First-principles data

At the PBEsol level, RuNiGe4 in R-3m, #166 (ε_[11-20] = +1%, uniaxial) shows a density of states N(E) averaged over approximately EF ± 0.2 eV of 0.490 states/eV per atom, a strain energy of 0.243 meV atom⁻¹ and a σ_uniaxial (tensile > 0) of 0.577 GPa.
At the LDA level, HfVB2 in Pmn21, #31 shows a density of states N(E) averaged over approximately EF ± 0.2 eV of 0.416 states/eV per atom.
According to r²SCAN, Cs2NaAgF6 in Fm-3m, #225 has a density of states N(E) averaged over approximately EF ± 0.2 eV of 0.952 states/eV per atom.
According to PBE+D3(BJ), MoTaS4 in P-6m2, #187 (using the MoReS4 cell parameters) has a density of states N(E) averaged over approximately EF ± 0.2 eV of 0.394 states/eV per atom.
At the PBE level, La2PdZn in P4/mmm, #123 shows a density of states N(E) averaged over approximately EF ± 0.2 eV of 0.999 states/eV per atom and a mean magnitude of the group velocity on the Fermi surface of 3.667 10⁵ m/s.
At the rev-vdW-DF2 level, Sn3SSe5 in P3m1, #156 (using the Pt3SSe5 cell parameters) shows a density of states N(E) averaged over approximately EF ± 0.2 eV of 0.254 states/eV per atom.
At the rSCAN level, TiIrSi4 in Amm2, #38 shows a density of states N(E) averaged over approximately EF ± 0.2 eV of 0.429 states/eV per atom.
According to r²SCAN, Ir2PtNiSi4 in Pm, #6 (-1% (100) biaxial strain) has a density of states N(E) averaged over approximately EF ± 0.2 eV of 0.228 states/eV per atom, a strain energy of 3.472 meV atom⁻¹ and a mean biaxial stress (tension positive) of -3.928 GPa.
At the LAK level, RuSiS4 in Cmmm, #65 shows a density of states N(E) averaged over approximately EF ± 0.2 eV of 0.350 states/eV per atom.
At the PBE level, WV3N4 in P-3m1, #164 shows a density of states N(E) averaged over approximately EF ± 0.2 eV of 0.323 states/eV per atom.
At the PBEsol level, PtVGeSi in Pm, #6 (-3% (001) biaxial strain) shows a density of states N(E) averaged over approximately EF ± 0.2 eV of 0.626 states/eV per atom, a strain energy of 22.20 meV atom⁻¹ and a mean biaxial stress (tension positive) of -8.009 GPa.
According to PBEsol, CuBiS2 in P3m1, #156 has a density of states N(E) averaged over approximately EF ± 0.2 eV of 0.523 states/eV per atom and a mean magnitude of the group velocity on the Fermi surface of 3.518 10⁵ m/s.
According to LDA (VWN), α-tin has a density of states N(E) averaged over approximately EF ± 0.2 eV of 0.081 states/eV per atom.
According to SCAN, alpha-zirconium in P63/mmc, #194 has a density of states N(E) averaged over approximately EF ± 0.2 eV of 0.882 states/eV per atom and a mean magnitude of the group velocity on the Fermi surface of 3.308 10⁵ m/s.
At the PBE level, MgCu2 in Fd-3m, #227 (-0.75% (111) biaxial strain) shows a density of states N(E) averaged over approximately EF ± 0.2 eV of 0.410 states/eV per atom.
According to r²SCAN, Hf3MoN2 in Imm2, #44 has a density of states N(E) averaged over approximately EF ± 0.2 eV of 0.465 states/eV per atom.
According to r2SCAN+D3(BJ)-ATM, In4SbN3 in P-43m, #215 has a density of states N(E) averaged over approximately EF ± 0.2 eV of 0.204 states/eV per atom, a GH of 28.36 GPa, an aggregate Young's modulus Y (VRH) of 77.66 GPa, a C11 of 126.0 GPa, a C12 of 85.43 GPa and a C44 of 35.52 GPa.
At the LDA level, NiAg2In in P3m1, #156 shows a density of states N(E) averaged over approximately EF ± 0.2 eV of 0.519 states/eV per atom and a mean magnitude of the group velocity on the Fermi surface of 5.582 10⁵ m/s.
At the optB86b-vdW level, delta-titanium nitride shows a density of states N(E) averaged over approximately EF ± 0.2 eV of 0.425 states/eV per atom and a mean magnitude of the group velocity on the Fermi surface of 6.973 10⁵ m/s.
According to SCAN, bct indium has a density of states N(E) averaged over approximately EF ± 0.2 eV of 0.421 states/eV per atom and a mean magnitude of the group velocity on the Fermi surface of 15.92 10⁵ m/s.
According to LDA, NbLi in Pm-3m, #221 has a density of states N(E) averaged over approximately EF ± 0.2 eV of 0.641 states/eV per atom and a mean magnitude of the group velocity on the Fermi surface of 5.013 10⁵ m/s.
According to PBEsol, Nb2CN in R-3m, #166 has a density of states N(E) averaged over approximately EF ± 0.2 eV of 0.316 states/eV per atom and a mean magnitude of the group velocity on the Fermi surface of 7.379 10⁵ m/s.
According to PBE, a sheet of Nb2MoWS8 has a density of states N(E) averaged over approximately EF ± 0.2 eV of 0.467 states/eV per atom.
According to LDA, ZrWGe in P3m1, #156 has a density of states N(E) averaged over approximately EF ± 0.2 eV of 0.546 states/eV per atom and a mean magnitude of the group velocity on the Fermi surface of 3.674 10⁵ m/s.